Calculated properties

DFT (PBE) gives ordered Mo0.5W0.5O3 (P4/mmm, tetragonal) (+1% biaxial strain in the (001) plane) a mean atomic volume of 14.3 Å³ per atom.